Simulation summary

With r2SCAN meta-GGA, we obtain for SrAg(HF2)F4 (P-1, no. 2) an average electron effective mass of 7.00 m_0.

Calculations on Ba2PtPuO6 (C2/m, no. 12) with r2SCAN meta-GGA yield an average electron effective mass of 2.10 m_0.

With r2SCAN+rVV10, we obtain for RbCaPSe4 (P21/m, no. 11) an average electron effective mass of 0.69 m_0.

Calculations on C5H4O3N2 (Cmc21, no. 36) with r2SCAN+rVV10 yield an average electron effective mass of 3.70 m_0.

Calculations on CaEuP2O7 (P-1, no. 2) with r2SCAN meta-GGA yield an average electron effective mass of 0.55 m_0.

Calculations on C13H6F5NO2 (P-1, no. 2) with r2SCAN+rVV10 yield an average electron effective mass of 3.40 m_0.

With r2SCAN+rVV10, we obtain for Fr2PbCl4 (I4/mmm, no. 139) an average electron effective mass of 0.41 m_0.

Calculations on BaCu2Te2 (I4/mmm, no. 139) with r2SCAN+rVV10 yield an average electron effective mass of 0.30 m_0.

Calculations on K3CuS2 (R-3c, no. 167) with r2SCAN+rVV10 yield an average electron effective mass of 0.47 m_0.

With r2SCAN+rVV10, we obtain for FrNaCdSe2 (I-4m2) an average electron effective mass of 0.20 m_0.

With r2SCAN+rVV10, we obtain for RbHg2BSe4 (I222, no. 23) an average electron effective mass of 0.17 m_0.

Calculations on RuBr3 (Pmmn) with r2SCAN+rVV10 yield an average electron effective mass of 1.60 m_0.